Computed values

According to r2SCAN+rVV10, monoclinic AgAsCuP<sub>3</sub> (P2<sub>1</sub>) has a density ρ of 5.18 g/cm^3, a decomposition energy (negative if stable) of 62 meV per atom and an E<sub>coh</sub> per atom of 3.54 eV atom⁻¹. At the r2SCAN+rVV10 level, monoclinic K<sub>2</sub>S<sub>3</sub>Th (C2/m) shows a density ρ of 3.94 g/cm^3, a decomposition energy (negative if stable) of -107 meV per atom and an E<sub>coh</sub> per atom of 4.88 eV atom⁻¹. According to r2SCAN+U, K<sub>4</sub>Cu<sub>3</sub>O<sub>2</sub>(BO<sub>3</sub>) (P-4, no. 81) has a density ρ of 3.12 g/cm^3 and a decomposition energy (negative if stable) of 52 meV per atom. According to r2SCAN+D4, trigonal Cu<sub>2</sub>Li<sub>4</sub>SeTe<sub>2</sub> (P-3m1) has a density ρ of 4.65 g/cm^3 and a decomposition energy (negative if stable) of 78 meV per atom. According to r2SCAN meta-GGA, triclinic Br<sub>4</sub>Cl<sub>2</sub>GeHf (P1) has a density ρ of 4.17 g/cm^3, a decomposition energy (negative if stable) of 11 meV per atom and an E<sub>coh</sub> per atom of 3.65 eV atom⁻¹. According to r2SCAN+rVV10, Rb3CuO2F2 (Immm) has a density ρ of 4.15 g/cm^3, a decomposition energy (negative if stable) of 30 meV per atom and an E<sub>coh</sub> per atom of 3.75 eV atom⁻¹. At the r2SCAN meta-GGA level, orthorhombic LaScO3 (Pnma) shows a density ρ of 5.78 g/cm^3, a decomposition energy (negative if stable) of -63 meV per atom and an E<sub>coh</sub> per atom of 7.13 eV atom⁻¹. In experiments on LaScO3 (Pnma), the density is 5.786 g/cm³ (perovskite, from unit-cell volume). According to r2SCAN+rVV10, KNaLi2Mg2Si2S8 (Pca21) has a density ρ of 2.12 g/cm^3 and an E<sub>coh</sub> per atom of 4.03 eV atom⁻¹. At the r2SCAN meta-GGA level, cubic AsSc<sub>8</sub>Se<sub>7</sub> (Fm-3m) shows a density ρ of 5.02 g/cm^3, a decomposition energy (negative if stable) of 18 meV per atom, an E<sub>coh</sub> per atom of 5.10 eV atom⁻¹ and a density of states at the Fermi level of 0.56 per eV per atom. According to r2SCAN meta-GGA, tetragonal MoO<sub>6</sub>RbSb (P4<sub>1</sub>) has a density ρ of 4.88 g/cm^3, a decomposition energy (negative if stable) of 21 meV per atom and an E<sub>coh</sub> per atom of 4.83 eV atom⁻¹. At the r2SCAN meta-GGA level, NdAl2C2 (P-3m1) shows a density ρ of 5.42 g/cm^3, a decomposition energy (negative if stable) of -20 meV per atom and a density of states at the Fermi level of 0.22 per eV per atom. At the r2SCAN meta-GGA level, hexagonal AgCs<sub>3</sub> (P-6m2) shows a density ρ of 2.28 g/cm^3, a decomposition energy (negative if stable) of 23 meV per atom, an E<sub>coh</sub> per atom of 1.21 eV atom⁻¹ and a density of states at the Fermi level of 0.87 per eV per atom. At the r2SCAN+rVV10 level, monoclinic GeHgRb<sub>2</sub> (C2/m) shows a density ρ of 4.77 g/cm^3, a decomposition energy (negative if stable) of 106 meV per atom and an E<sub>coh</sub> per atom of 1.76 eV atom⁻¹. At the r2SCAN+D4 level, rhombohedral Ga<sub>2</sub>Ge<sub>2</sub>SeTe (R3m) shows a density ρ of 5.23 g/cm^3 and a decomposition energy (negative if stable) of 15 meV per atom. At the r2SCAN meta-GGA level, hexagonal Ca<sub>3</sub>Si<sub>7</sub>SrZn (P-6m2) shows a density ρ of 3.08 g/cm^3, a decomposition energy (negative if stable) of 45 meV per atom, an E<sub>coh</sub> per atom of 3.94 eV atom⁻¹ and a density of states at the Fermi level of 0.41 per eV per atom. According to r2SCAN meta-GGA, monoclinic CsS<sub>6</sub>Sn<sub>4</sub>Tl<sub>3</sub> (P2<sub>1</sub>) has a density ρ of 5.43 g/cm^3, a decomposition energy (negative if stable) of 13 meV per atom and an E<sub>coh</sub> per atom of 3.29 eV atom⁻¹. According to r2SCAN+U+rVV10, triclinic Co<sub>4</sub>CuO<sub>5</sub> (P-1) has a density ρ of 6.59 g/cm^3 and a decomposition energy (negative if stable) of 41 meV per atom. At the r2SCAN+rVV10 level, tetragonal STl (I4/mcm) shows a density ρ of 7.61 g/cm^3, a decomposition energy (negative if stable) of -1 meV per atom and an E<sub>coh</sub> per atom of 3.04 eV atom⁻¹. When STl (I4/mcm) is measured, the density is 7.62 g/cm³ (tetragonal). According to r2SCAN meta-GGA, triclinic AlGe<sub>2</sub>K<sub>3</sub>Na<sub>2</sub>S<sub>8</sub> (P1) has a density ρ of 2.36 g/cm^3, a decomposition energy (negative if stable) of 28 meV per atom and an E<sub>coh</sub> per atom of 3.63 eV atom⁻¹. According to GGA-PBEsol, Zr2B2C (R-3m) has a density ρ of 6.44 g/cm^3, a decomposition energy (negative if stable) of 25 meV per atom and a density of states at the Fermi level of 0.09 per eV per atom. At the r2SCAN meta-GGA level, cubic O<sub>2</sub>Te (Fm-3m) shows a density ρ of 6.98 g/cm^3, a decomposition energy (negative if stable) of 440 meV per atom and an E<sub>coh</sub> per atom of 3.27 eV atom⁻¹. Measurements on O2Te (P41212) find a cohesive energy of 241.8 kcal/mol. Measurements on O2Te (α (paratellurite), P41212) find a density of 6 g/cm³ (single crystal). At the r2SCAN+U level, rhombohedral HfLi<sub>2</sub>MoO<sub>6</sub> (R3) shows a density ρ of 6.02 g/cm^3 and a decomposition energy (negative if stable) of 89 meV per atom. At the r2SCAN+rVV10 level, tetragonal Au<sub>5</sub>CsGa<sub>8</sub> (P4/mmm) shows a density ρ of 9.28 g/cm^3, an E<sub>coh</sub> per atom of 3.36 eV atom⁻¹ and a density of states at the Fermi level of 0.283 per eV per atom. According to GGA-PBEsol, hexagonal InMoSe<sub>2</sub> (P6<sub>3</sub>/mmc) has a density ρ of 6.97 g/cm^3, a decomposition energy (negative if stable) of 70 meV per atom and a density of states at the Fermi level of 0.42 per eV per atom. At the GGA-PBEsol level, tetragonal Ag<sub>5</sub>CaCu (I-4m2) shows a density ρ of 8.46 g/cm^3, a decomposition energy (negative if stable) of 59 meV per atom and a density of states at the Fermi level of 0.32 per eV per atom. At the r2SCAN meta-GGA level, rhombohedral C<sub>4</sub>N<sub>3</sub>Sc<sub>5</sub>Ta<sub>2</sub> (R-3m) shows a density ρ of 6.94 g/cm^3, a decomposition energy (negative if stable) of 11 meV per atom, an E<sub>coh</sub> per atom of 7.16 eV atom⁻¹ and a density of states at the Fermi level of 0.10 per eV per atom. According to r2SCAN+rVV10, tetragonal In<sub>4</sub>LiP<sub>3</sub>Te<sub>2</sub> (I-4m2) has a density ρ of 4.83 g/cm^3, a decomposition energy (negative if stable) of 17 meV per atom and an E<sub>coh</sub> per atom of 3.28 eV atom⁻¹. According to r2SCAN meta-GGA, hexagonal GaInTe<sub>2</sub> (P6<sub>3</sub>mc) has a density ρ of 5.30 g/cm^3. At the r2SCAN+U level, cubic Ba<sub>2</sub>O<sub>6</sub>PtTi (Fm-3m) shows a density ρ of 7.90 g/cm^3 and a decomposition energy (negative if stable) of 22 meV per atom. At the r2SCAN meta-GGA level, tetragonal Ac<sub>2</sub>O<sub>4</sub>Sr (I-42d) shows a density ρ of 8.61 g/cm^3, a decomposition energy (negative if stable) of 75 meV per atom and an E<sub>coh</sub> per atom of 6.23 eV atom⁻¹. According to r2SCAN meta-GGA, IrAl4 (C2/m) has a density ρ of 6.28 g/cm^3, an E<sub>coh</sub> per atom of 4.81 eV atom⁻¹ and a density of states at the Fermi level of 0.264 per eV per atom. At the r2SCAN+rVV10 level, tetragonal AsCuKNaS<sub>4</sub> (I-4) shows a density ρ of 3.03 g/cm^3, a decomposition energy (negative if stable) of 12 meV per atom and an E<sub>coh</sub> per atom of 3.45 eV atom⁻¹.